## monoclinic ZrO2 (space group P21/c), Cl on O's site next to Hf on Zr's site, charge 0, spin 1/2, on the O site with 3 Zr at a mean 2.09 Å, about C1 symmetry, nucleus: Cl with 1 Hf at 2.42 Å, 2 Zr at 2.44 to 2.59 Å and 3 O at 2.65 to 2.70 Å, part of the defect, 2.44 Å from the atom with the most spin
PBEsol on HSE06 geometries results
remark: the sign means little, as η is near 1
³⁵Cl nuclear quadrupole coupling constant e²qQ/h: 10.2 MHz

## sapphire (Al2O3), Cl_O–Mg_Al pair, charge +1, spin 1/2, about C1 symmetry, nucleus: Cl with 3 Al at 2.13 to 2.26 Å and 1 Mg at 2.32 Å, part of the defect, 2.75 Å from the atom with the most spin
r2SCAN on HSE06 geometries results
remark: this charge is never the stable one
³⁵Cl nuclear quadrupole coupling constant e²qQ/h: 14.3 MHz
spin density integrated over the atom's Voronoi cell: 0.006 electrons